According to DFT (r2SCAN), Al2 Ba2 Ca1 O6 in R-3m has a density of 4.47 g/cm³, an energy above competing phases of 25 meV/atom and a cohesive energy of 5.96 eV/atom. At the DFT (r2SCAN) level, the cubic hafnium(IV) nitride(321) surface shows a surface energy of 2.1 J/m2. At the r²SCAN, harmonic level, Ge4 Sc9 Si12 W11 in Pm (element: Ge) shows a lowest optical phonon at Γ (negative if imaginary) by r2SCAN of 64 cm⁻¹, a highest phonon at Γ without the LO shift by r2SCAN of 436 cm⁻¹, a lowest phonon among the waves that double the cell (negative if imaginary) by r2SCAN of 40 cm⁻¹, a most imaginary phonon (negative, or 0 if there is none) by r2SCAN of 0 cm⁻¹, a top of the phonon spectrum by r2SCAN of 439 cm⁻¹ and a mean phonon frequency by r2SCAN of 239 cm⁻¹. According to DFT (r2SCAN), Ga1 Mg1 Y1 in P63/mmc has a shear modulus of 45 GPa and a Young's modulus of 109 GPa. At the strained cells' stresses (r²SCAN+rVV10) level, Ga6 Li1 Si1 in Cmc21 shows a longitudinal modulus, as AMSET was given it of 112 GPa. At the r²SCAN+rVV10 level, Co1 Ga3 Na4 O8 in R-3m shows a magnetic moment of 0.0 μB/atom. According to DFT (LDA), Mo1 Sc2 Tc3 in P63/mmc has a shear modulus of 45 GPa and a Young's modulus of 126 GPa. At the DFT (r2SCAN) level, Ga1 Pt1 Ta1 in P63/mmc shows a volume of 16 Å³/atom.